Simulation summary

compound & method & result \\
\hline
Ta$_{2}$AlC(0001) (P6$_{3}$/mmc) grown on Cu(100) (Fm$\bar{3}$m), coincidence cell 2 & r2SCAN+rVV10 & W$_{sep}$ 4.44 J/m^2; smallest cross-interface atomic separation 2.51 Å; CPD 0.556 eV \\
YSi$_{2}$(001) (I4$_{1}$/amd) grown on LaCuOSe(101) (P4/nmm), coincidence cell 3 & r2SCAN+rVV10 & smallest cross-interface atomic separation 2.14 Å; interface dipole potential step ΔV 0.434 eV \\